{"compound": "amorphous Al2O3 with 7.2×10¹⁴ OH/cm²", "system": "reaction O-H* + HfCp2Cl2 → O-Hf(C5H5)2Cl* + HCl (HfCp2Cl2 = dichlorobis(cyclopentadienyl)hafnium), lateral cell area: 1.11 nm²", "method": "r²SCAN+rVV10", "remark": "one patch of a glass that a learned potential made; the slab has a lower form", "length of the new Hf-O bond in the product [Å]": 1.89}